Compound & Case & Method & Remark & Net number of unpaired spins (2 Å apart) \\
\hline
Al + Pb system (two neutral atoms in free space) & lowest electronic state found, unrestricted calculation & scalar-relativistic Hartree-Fock & unlike r2SCAN's & 3 \\